Simulation summary

compound & space group & case & method & remark & result \\
\hline
amorphous In-Ga-Zn oxide (In:Ga:Zn = 2:1:1) & - & Ga atom (bonded to 4 O; 3.65 Å from the defect) at an O vacancy (charge 0; the missing O was bonded to 1 In, 1 Ga and 1 Zn; nearest metals Ga at 1.5 Å, In at 1.7 Å, Zn at 2.0 Å, Ga at 3.1 Å and Zn at 3.5 Å) & r²SCAN & not checked against measurements; a learned potential made the glass; with the core hole its sign may differ & initial-state Ga 1s binding-energy shift (relative to its element's mean in the defect-free film) 0.00 eV; initial-state Ga 1s binding-energy shift (relative to the same atom without the defect) -0.01 eV \\
theta-Al2O3 & C2/m & N on O's site, in its lowest form at each charge & HSE & not checked against measurements & lowest principal value of the elastic dipole (positive if it expands the crystal) (charge +1, Fermi level at the valence band top) -8.6 eV; middle principal value of the elastic dipole (positive if it expands the crystal) (charge +1, Fermi level at the valence band top) 6.5 eV; highest principal value of the elastic dipole (positive if it expands the crystal) (charge +1, Fermi level at the valence band top) 12.0 eV \\
the aqueous half-reaction [MoO2(OH)2(H2O)] + H⁺ + e⁻ ⇌ [MoO(OH)3(H2O)] & - & - & ωB97M-V/SMD//B3LYP-D4 with no outer waters & this method missed its lab check; the method's mean absolute error on like measurements is 0.49 V & standard reduction potential vs SHE 0.19 V \\
beta-Si3N4 & - & complex of a C substitutional on Si and a C substitutional on Si (C_Si–C_Si), charge -1, spin 1/2, about C1 symmetry, nucleus: N with 1 C at 1.45 Å and 2 Si at 1.75 to 1.77 Å, 1.45 Å from the atom with the most spin & HSE & this charge is never the stable one & net p spin on the atom (in its PAW sphere) 0.034 electrons \\
gaseous SiH(OMe)2 & - & name: hydridodimethoxosilicon & ωB97X-D3(BJ) & - & Si-H distance (center to ligand) 1.499 Å; shortest Si-O distance (center to ligand) 1.638 Å; longest Si-O distance (center to ligand) 1.650 Å; smallest H-Si-O angle 106 degrees; largest H-Si-O angle 110 degrees; O-Si-O angle 108 degrees \\
SiCl2I2(ads) → SiClI2(ads) + Cl(ads) on hexagonal MoSi2(10-11) (Si termination) & - & - & harmonic transition-state theory on RPBE//rev-vdW-DF2 & an earlier saddle may be higher; the reactant is unbound in this method, so this means little & log10 of the forward rate constant in s⁻¹ (200 °C) 4.5; log10 of the forward rate constant in s⁻¹ (300 °C) 6.1; log10 of the forward rate constant in s⁻¹ (400 °C) 7.1 \\
CHCCHCHCC* + O* → CCCHCHCC* + OH* on Mo(111) & - & - & r2SCAN+rVV10//rev-vdW-DF2 & not checked against measurements & reaction energy (each species adsorbed separately) 0.37 eV \\
gaseous VCl3(OtBu) & - & - & PBE0-D3(BJ) & - & dipole moment 4.30 D; HOMO energy -7.38 eV; theoretical HOMO-LUMO gap 3.60 eV; zero-point energy 341.6 kJ/mol; standard entropy at 298 K 487 J/(mol K); harmonic wavenumber of the strongest infrared band 1007 cm-1 \\
clean m-HfO2(-111) & - & reacted SiMe2(NMe2)2 (split into C4H12NSi (on Hf and O) and C2H6N (on Hf)), 0.76 nm⁻² coverage & r2SCAN on r2SCAN+rVV10 geometries & other products may be lower & shift of the vacuum level by the adsorbate (relative to the adsorbate-free surface) -0.97 eV \\
decomposition of surface-bound CH3CCHC to surface-bound CH2CCHC and hydrogen adatom on Ru(10-15) & - & - & r2SCAN+rVV10//rev-vdW-DF2 & not checked against measurements & reaction energy (each species adsorbed separately) -0.23 eV \\
Cl_Se in free-standing monolayer 1T-ZrSe2 & - & - & rev-vdW-DF2 & - & most stable charge with Fermi level in mid gap 1 e \\
the second transition state in the aqueous cleavage of the Si-N bond of SiF3-N(SiH3)2 (a cluster model of silicon nitride) by HF with acetic acid & - & 3 further explicit waters, etchant at 1 mol/L, its parts already together, associative path; at this point: H transfer & ωB97M-V/SMD//B3LYP-D4 & - & Si-N Wiberg bond order (bond to the leaving group) 0.61; intrinsic atomic orbital charge on the central Si 2.02 e; intrinsic atomic orbital charge on the leaving N -1.22 e \\
gas-phase dissociation BMe(OMe)⁺ → BMe⁺ + OCH3 & - & - & ωB97M-V//ωB97X-D3(BJ) & not checked against measurements & dissociation energy at 0 K 7.76 eV \\
InGaZnO4 & P2/m & Ag on Ga's site, with its cations ordered, net spin 0 μB at charge 0 and 1 μB at charge -1 & r²SCAN & this method missed its lab check & transition level above valence band (0/-1) 0.91 eV; transition level below conduction band (0/-1) 0.88 eV \\
polar Pca2₁ ZrO2 containing Zn on 3.12% of cation sites together with compensating O-site vacancies on 1.56% of O sites & - & (001) thin film under 0% biaxial strain, one quasirandom Zr31ZnO63 supercell & DFT-LDA & not checked against measurements & lattice constant a 5.206 Å; lattice constant b 5.014 Å; lattice constant c 5.043 Å \\
polar Pca2₁ HfO2 containing Er on 6.25% of cation sites together with compensating O-site vacancies on 1.56% of O sites & - & (111) thin film under +2% biaxial strain, one quasirandom Hf30Er2O63 supercell & r2SCAN+rVV10 & - & mean Born effective charge of Er 3.90 e; mean Born effective charge of Hf 5.17 e; mean Born effective charge of O -2.59 e \\
an adlayer of atomic C on Si/Ti-terminated Ti5Si3(0001) & - & 1.44 nm² cell & optB88-vdW//rev-vdW-DF2 & not checked against measurements; the surface itself rearranges; its magnetic state may differ from rev-vdW-DF2's & mean formation energy per adsorbate (4.9 per nm², against CH4(g) and H2(g)) 0.23 eV; mean formation energy per adsorbate (6.3 per nm², against CH4(g) and H2(g)) 0.53 eV; mean formation energy per adsorbate (10.4 per nm², against CH4(g) and H2(g)) 1.05 eV; mean formation energy per adsorbate (14.6 per nm², against CH4(g) and H2(g)) 1.31 eV \\
surface reaction AlI(ads) + H(ads) → Al(ads) + HI(ads) on Al/Sc-terminated Al3Sc(111) & - & - & harmonic transition-state theory on rev-vdW-DF2 & this method missed its lab check on barriers; only an estimate, as no saddle converged & log10 of the forward rate constant in s⁻¹ (200 °C, per site at unit coverages) -10.3; log10 of the forward rate constant in s⁻¹ (300 °C, per site at unit coverages) -6.2; log10 of the forward rate constant in s⁻¹ (400 °C, per site at unit coverages) -3.3; log10 of the backward rate constant in s⁻¹ (300 °C, per site at unit coverages) 6.7 \\
fifth transition state in the aqueous cleavage of the Si-N bond of Si(NH2)2F-NHSiH3 (a cluster model of silicon nitride) by acid hydrolysis with H3O⁺ & - & 6 further explicit waters, etchant at 1 mol/L, associative path; at this point: H transfer & B3LYP-D4/C-PCM & - & Si-N distance (bond to the leaving group) 1.806 Å; magnitude of the imaginary frequency 459 cm-1 \\
amorphous In-Ga-O (In:Ga = 1:1) containing one interstitial O2 molecule & - & site: beside a void, form at q = 0: triplet O2, metal bonds: none on either O & HSE & a learned potential made the glass; not checked against measurements, and a related check on crystals missed; one site in one model & transition level below conduction band (0/-1) 0.27 eV \\
surface decomposition of CH3CH2CH2CH* to CH3CH2CH2C* + H* on the Al termination of Al3Ti(110) & - & - & rev-vdW-DF2 & this method missed its lab check & activation barrier from the adsorbed reactant 0.50 eV \\
Rh(CH3)(PF3)2* + H* -> Rh(PF3)2* + CH4* on Al/Rh-terminated RhAl (110) & - & - & harmonic transition-state theory on optB88-vdW//rev-vdW-DF2 & the same calculation in rev-vdW-DF2 missed its lab check on barriers & log10 of the forward rate constant in s⁻¹ (200 °C, per site at unit coverages) 8.4; log10 of the forward rate constant in s⁻¹ (300 °C, per site at unit coverages) 9.2; log10 of the forward rate constant in s⁻¹ (400 °C, per site at unit coverages) 9.9; log10 of the backward rate constant in s⁻¹ (300 °C, per site at unit coverages) -0.3 \\
rutile TiO2 codoped with 1 Al_Ti and 1 Ta_Ti per 8 f.u. & - & energetically preferred among sampled configurations, (110) thin film coherent with MoO2, Cm structure, axes a ≤ b of the rutile parent cell & PBEsol on r2SCAN+rVV10 geometries & not checked against measurements; for one orientation of the dopants & mean Born effective charge of Ti along a 5.42 e; mean Born effective charge of Ti along b 5.42 e; mean Born effective charge of Ti along c 6.84 e; mean Born effective charge of Al along a 3.37 e; mean Born effective charge of Al along b 3.37 e; mean Born effective charge of Al along c 4.09 e \\
NiSi & Pmmn & with the a axis shorter than b & r2SCAN + spin-orbit coupling & not checked against measurements & ballistic conductance per area (across the (111) plane) 0.541 ×10¹⁵ S/m²; ballistic conductance per area (mean over all planes) 0.554 ×10¹⁵ S/m² \\